Simulation summary

Cs₂VF₆ [Immm, No. 71]
functional: r2SCAN+U
average volume per atom: 20 Å³/atom

Y₂AgAu₄Al₃ [P4̄m2, No. 115]
functional: r2SCAN
Y-4d N(EF) per eV per Y atom: 1.11
Ag-4d N(EF) per eV per Ag atom: 0.081
Au-5d N(EF) per eV per Au atom: 0.11
Al-3p N(EF) per eV per Al atom: 0.63

C₁₁H₁₁CuNO₇ [P1̄, No. 2]
functional: r2SCAN+rVV10
45 component of the elastic stiffness tensor in Voigt notation: -1.6 GPa
46 component of the elastic stiffness tensor in Voigt notation: 1.4 GPa
56 component of the elastic stiffness tensor in Voigt notation: 2.3 GPa

YAgS₂ [Pnma, No. 62]
functional: r2SCAN
number of electrons in occupied 4d states per Ag atom: 9.8
band center ε_4d − E_VBM of occupied Ag states: -3.19 eV
number of electrons in occupied 4d states per Y atom: 1.7
number of electrons in occupied 3p states per S atom: 4.9
band center ε_3p − E_VBM of occupied S states: -2.38 eV

Hf3Pd2AuAl3 [P-62m]
functional: r2SCAN
principal EFG component Vzz at the Hf site: -17.8 ×10²¹ V/m²
EFG asymmetry parameter η at the Hf site: 0.86
magnitude of the Hf quadrupole coupling constant: 1452 MHz
maximum hafnium nuclear quadrupole resonance (NQR) frequency: 286 MHz
principal EFG component Vzz at the Pd site: 1.32 ×10²¹ V/m²
EFG asymmetry parameter η at the Pd site: 0.00

Ba4AgAu3 [Pmm2]
functional: r2SCAN
11 component of the elastic stiffness tensor in Voigt notation: 46.0 GPa
12 component of the elastic stiffness tensor in Voigt notation: 28.9 GPa
13 component of the elastic stiffness tensor in Voigt notation: 18.7 GPa
22 component of the elastic stiffness tensor in Voigt notation: 45.1 GPa
23 component of the elastic stiffness tensor in Voigt notation: 24.5 GPa
33 component of the elastic stiffness tensor in Voigt notation: 41.7 GPa

La3AuZn [Cmcm]
functional: r2SCAN
net spin moment: 0.0 μB/atom

Mg17IrAl11 [Cm]
functional: r2SCAN
average Bader volume of Mg: 7.8 Å^3
average Bader volume of Ir: 51.6 Å^3
average Bader volume of Al: 33.9 Å^3

Sc₃Ni₂Ru [P4/mmm, No. 123]
functional: r2SCAN
shear modulus μ: 55.4 GPa
elastic modulus (E): 145 GPa
Poisson ratio: 0.31
crystal density: 6.18 g/cc
bulk modulus: 126 GPa
universal elastic anisotropy (AU): 0.05

BaCaPd₈B₂ [P6/mmm, No. 191]
functional: r2SCAN
calculated VBM–CBM gap: 0.0 eV

Hf₂TiInN [P4/mmm, No. 123]
functional: r2SCAN
C_abs/V of a small sphere in water (400–700 nm): 11 μm²/μm³
C_abs/V of a small sphere in water (700–1350 nm): 5.6 μm²/μm³

EuCrGeO₅ [Pbam, No. 55]
functional: r2SCAN+U
energy above hull (E_hull): 0.0 meV atom⁻¹
crystal density: 6.50 g/cc

Na₂MgHf₂S₆ [C2/m, No. 12]
functional: r2SCAN
shear modulus μ: 29.4 GPa
elastic modulus (E): 72.4 GPa
Poisson ratio: 0.23
crystal density: 4.31 g/cc
bulk modulus: 41.7 GPa
universal elastic anisotropy (AU): 1.0

Ba3GaAs3 [Pnma]
functional: r2SCAN+rVV10
44 component of the elastic stiffness tensor in Voigt notation: 16.3 GPa
55 component of the elastic stiffness tensor in Voigt notation: 20.1 GPa
66 component of the elastic stiffness tensor in Voigt notation: 16.1 GPa

GdAcV2O8 [I-4m2]
functional: r2SCAN
first-neighbor distance r(V–O): 1.71 angstrom
first-neighbor distance r(Gd–O): 2.43 angstrom
first-neighbor distance r(Ac–O): 2.49 angstrom

La₅Ni₂Al [I4/mcm, No. 140]
functional: r2SCAN
D(EF): 0.81 per eV per atom